Simulation summary

crystal  case  method  remark  electric quadrupole coupling constant C_Q of the O-17 nucleus [MHz]
InGaZnO4 (amorphous, quench rate = 270 K/ps)  O atom (bonded to 2 Ga and 1 Zn at 1.84 to 1.99 Å), sample 8, generated by quenching, no defect introduced  HSE06 on r²SCAN geometries  such values missed their lab check; a learned potential made the glass  4.51